First-principles data

When Fr2NaTl3Cl6 (space group Amm2) is calculated with HLE17, the mh* (harmonic average over directions) is 1.138 m_0.